First-principles data

crystal, symmetry, system, theory, remark, result
NpO₂, "Fm3̄m, cubic", -, PBEsol+SOC, -, highest spin magnetic moment among all atomic sites 2.742 Bohr magnetons; highest atom-resolved orbital moment m_L in absolute value 2.381 Bohr magnetons
LiNbOsSn, "F4̄3m, cubic", -, DFT-PBEsol, without LO-TO splitting, top zone-centre optical mode 420 cm^-1
SrNiCuSi, "P6₃mc, hexagonal", +0.8% uniaxial strain along [11-20], v2-sregTM, -, average DOS within approximately ±0.2 eV of the Fermi level 0.451 states/eV per atom
Co₂Pd₄Ni₃, "C2/m, monoclinic", -, DFT (r2SCAN), -, V/N 13 Å³ per atom
LaAuGe, "P6₃mc, hexagonal", -, DFT-PBEsol, -, E_form -0.9 eV per atom
Ni2GeO4, Fd-3m, -, DFT (r2SCAN), -, E_form -1.5 eV per atom
Na6CrFeSi2C2O14, Pm, -, DFT-PBEsol, not the ground state, net magnetic moment μ 0.3 μB/atom
cubic K2SnCl6, Fm-3m, -, AM05, -, G_VRH 5.66 GPa; VRH-averaged elastic modulus E 14.38 GPa; elastic tensor component C11 16.42 GPa; elastic tensor component C12 7.52 GPa; elastic tensor component C44 6.64 GPa